Computed values

[r2SCAN+rVV10] bare (110) face of RuAl, Co atom (bonded to 6 C, and to 2 Al and 2 Ru of the surface) of intact adsorbed CoCp2, surface coverage 1.00 nm⁻² (remark: partly dissociated, with a bond stretched by over 18%; at best metastable, as a reacted form is lower): shortest Co-C bond distance = 1.97 Å, largest bond length d(Co–C) = 2.16 Å, Co–Al bond length to the surface = 2.60 Å, shortest adsorbate–surface Co–Ru distance = 2.86 Å, max. Co-Ru bond length (adsorbate-substrate) = 2.87 Å, height relative to the topmost heavy atom of the surface before adsorption = 2.2 Å